Calculated properties

Crystal, Symmetry, Case, Theory, Remark, Result
Ni2CuAl2, "R3m, No. 160", "neutral vacant Cu site, 35-atom cell, from the pure elements", r2SCAN+rVV10, -, formation enthalpy 1.40 eV
Cs2IrCl4Br2, "I4/mmm, No. 139", "(100) slab, 3.7 Å film", r2SCAN+SOC, doubtful, largest on-site spin moment 0.046 μ_B
TaRh6Pt5, "Cmmm, No. 65", "(010) slab, 17.4 Å film", mBEEF, -, work function 5.27 eV
Ta4Mo3, C2/m, "(001) surface, 14.1 Å film", DFT-PBEsol, -, surface formation energy 3.43 J/m^2